{"formula": "an extra C atom in amorphous W4N", "case": "mean over cells", "xc": "r2SCAN", "remark": "not checked against measurements; the glass itself settled at a site, which makes this unsure; a cell of the glass isn't fully settled; the settled glass's own saddles weren't calculated, which makes the barrier unsure; a most stable site has a host atom moved to another place, and a lower one may have been missed; a learned potential made the glass", "ZPE correction to the diffusion activation energy [eV]": -0.02}